Computed values

Calculations on a surface Cu atom (bonded to 8 Cu, and to Si of the adsorbate; level with the adsorbate-free surface's top heavy atom) beside reacted SiCl4 (split into Cl3Si (on Cu) and Cl (on Cu)) on bare Cu(100) slab (coverage 0.99 per nm²) with PBEsol ΔSCF on r2SCAN+rVV10 geometries (remark: its lab check passed, but had no case like this; other products may be lower) yield a binding energy of the Cu 2p3/2 photoemission line (zero at the Fermi level, calibrated using one measured line) of 933.14 eV and a Cu 2p3/2 relative binding energy (substrate line set to zero) of 0.33 eV.